Computed values

## GaAlNP [Pmm2]
PET-MAD-S 1.6 (machine-learned potential) results
formation energy from the elements: -0.62 eV per atom

## Ag4VO4 [I-4]
optB88-vdW results
remark: doubtful
average DOS within approximately ±0.2 eV of the Fermi level: 0.203 states/eV per atom

## GdRu₄Sb₁₂ [Im-3]
PBE+U results
length of lattice vector a: 9.378 Å

## WVO4 [I-4m2]
PET-OMat-S (machine-learned potential) results
arithmetic mean of the Voigt and Reuss shear moduli: 52.64 GPa
Hill-averaged Young's modulus: 142.8 GPa
elastic tensor component C11: 321.4 GPa
elastic tensor component C12: 160.2 GPa
elastic tensor component C13: 98.84 GPa
elastic tensor component C33: 200.2 GPa

## ordered In₀.₂₅Sc₀.₅Al₀.₂₅N [I-4m2]
LDA results
average electron effective mass: 0.47 m₀

## LaSbN₂I₂ [Pmm2], under 1 GPa pressure
vdW-DF results
remark: doubtful
average DOS within approximately ±0.2 eV of the Fermi level: 0.499 states/eV per atom

## β-germanium nitride [P6₃/m], -2% [0001] uniaxial strain
PBE results
strain energy: 5.995 meV per atom
axial stress under uniaxial loading (tensile positive): -7.502 GPa

## ordered Cd₀.₅Zn₀.₅Te [P3m1], +0.75% [11-20] uniaxial strain
PET-MAD-S 1.6 (machine-learned potential) results
frequency of the lowest Γ-point optical mode (negative values denote imaginary frequencies): 32.98 cm⁻¹

## VCl₃ (vanadium(III) chloride), isolated sheet
PBE results
remark: not the ground state
highest spin magnetic moment among all atomic sites: 1.677 Bohr magnetons

## GeSb2SeTe3 [Imm2]
PET-OMat-S (machine-learned potential) results
frequency of the lowest Γ-point optical mode (negative values denote imaginary frequencies): -86.71 cm⁻¹

## ordered CuGa₀.₅Al₀.₅O₂ [P-3m1], (0001)-plane biaxial strain: -3%, cell clamped out of plane
PBEsol results
mean nearest-neighbour distance: 1.855 Å
shortest Cu nearest-neighbour distance: 1.832 Å
distance from Cu to its farthest first-shell neighbor: 1.838 Å

## TiCuAl [P3m1]
PBEsol results
average volume per atom: 14.4 Å³ per atom